Computed values

We ran r2SCAN+U on Ba2CoF6 (I4/mmm) and found that its hole mass (in the ab plane) is 24 m_e.
We ran r2SCAN+rVV10 on ordered Ga0.5Al0.5Bi (R3m) and found that its interband ε2 (0.5 eV) is 4.5, its interband ε2 (0.75 eV) is 4.9, its interband ε2 (1 eV) is 6.5, its interband ε2 (1.25 eV) is 12, its interband ε2 (1.5 eV) is 21 and its interband ε2 (2 eV) is 14.